When a single Co adatom on Cu(111) with Bi in a quarter of its top layer is calculated with r2SCAN+rVV10 (remark: not checked against measurements; the added element's arrangement is assumed), the hopping diffusion barrier E_hop along the lowest-barrier direction is 0.486 eV and the exchange diffusion barrier with a surface atom is 0.776 eV.
When one adsorbed W atom on a (0001)-oriented Ti substrate compressed by 3% along both in-plane directions is calculated with RPBE (remark: not checked against measurements; functionals disagree on its spin; the clean slab's structure differs between functionals), the hopping diffusion barrier E_hop along the lowest-barrier direction is 0.168 eV.
When a single Sb atom adsorbed on Mo(211) is calculated with r2SCAN+rVV10 (remark: this method missed its lab check on barriers; the slab's magnetism may be an artefact), the hopping diffusion barrier E_hop along the lowest-barrier direction is 0.528 eV, the adatom migration barrier for hopping in the second most favorable direction is 1.571 eV and the exchange diffusion barrier with a surface atom is 1.728 eV.